At the transition-state theory on rev-vdW-DF2//r²SCAN+rVV10 level, the reaction O-H* + Ta(NMe2)5 → O-Ta(NMe2)4* + HNMe2 (Ta(NMe2)5 = pentakis(dimethylamido)tantalum) at a full inhibitor layer of (dimethylamino)trimethylsilane (bound by SiMe3(NMe2) + H* → SiC3H9* + C2H7N; 2.8 per nm²) on amorphous SiO₂ with 4.1 OH/nm² (lateral cell area 1.45 nm², under 10 Pa of gas) (remark: not checked against measurements; a higher saddle may lie on the way; one patch of a glass that a learned potential made; the slab has a lower form; with estimated vibrations) shows a log10(net TOF / s⁻¹) at 150 °C, without competing reactions of -40.3, a log10(net TOF / s⁻¹) at 250 °C, without competing reactions of -33.4 and a log10(net TOF / s⁻¹) at 350 °C, without competing reactions of -28.7. At the transition-state theory on r²SCAN+rVV10 level, the reaction [C4H12NSi]* + Mo(NtBu)2(NMe2)2 → NMe2* + [C4H12NSi]Mo(NtBu)2(NMe2)* (Mo(NtBu)2(NMe2)2 = bis(tert-butylimido)bis(dimethylamido)molybdenum) at a full inhibitor layer of bis(dimethylamino)dimethylsilane (bound by SiMe2(NMe2)2 → SiC4H12N* + C2H6N*; 1.3 per nm²) on bare W(110) slab (lateral cell area 1.48 nm², under 10 Pa of gas) (remark: not checked against measurements; a higher saddle may lie on the way; with estimated vibrations) shows a log10(net TOF / s⁻¹) at 150 °C, without competing reactions of -38.0, a log10(net TOF / s⁻¹) at 250 °C, without competing reactions of -32.0 and a log10(net TOF / s⁻¹) at 350 °C, without competing reactions of -27.9. At the transition-state theory on rev-vdW-DF2//r²SCAN+rVV10 level, the reaction SiH3Cl → SiH3* + Cl* on amorphous Al₂O₃ with 7.2 OH/nm² (lateral cell area 1.11 nm², under 10 Pa of gas) (remark: this method missed its lab check on sticking probabilities; a lower path may exist; a product has no bond to the surface, and might desorb; includes a surface proton's move; one patch of a glass that a learned potential made; the product can fall back, so it assumes a further step that takes 1 s; the slab has a lower form; with estimated vibrations) shows a log10(net TOF / s⁻¹) at 150 °C, without competing reactions of -5.4, a log10(net TOF / s⁻¹) at 250 °C, without competing reactions of -5.2, a log10(net TOF / s⁻¹) at 350 °C, without competing reactions of -6.5 and a log10(net TOF / s⁻¹) at 450 °C, without competing reactions of -7.5. According to transition-state theory on rev-vdW-DF2//r²SCAN+rVV10, the reaction Ru(EtCp)2 → C14H17Ru* + H* (by C-H scission; Ru(EtCp)2 = bis(ethylcyclopentadienyl)ruthenium) at a full inhibitor layer of 1-octanethiol (bound by OctSH → C8H17S* + ½ H2; 6.1 per nm²) on bare Cu(111) slab (lateral cell area 1.48 nm², under 10 Pa of gas) (remark: not checked against measurements; a structure isn't fully relaxed; a surface atom is drawn up, over an unknown barrier; from a constrained structure, not a true saddle; the final products' energy is unknown; with estimated vibrations) has a log10(net TOF / s⁻¹) at 150 °C, without competing reactions of -108.6, a log10(net TOF / s⁻¹) at 250 °C, without competing reactions of -88.0 and a log10(net TOF / s⁻¹) at 350 °C, without competing reactions of -73.9.